- tetragonal LuCoGa5 (space group #123): r2SCAN density of electronic states g(E) within roughly 0.2 eV on either side of the Fermi level 0.256 states/eV per atom
- hexagonal CoPb8 (space group #189): PBEsol density of electronic states g(E) within roughly 0.2 eV on either side of the Fermi level 0.561 states/eV per atom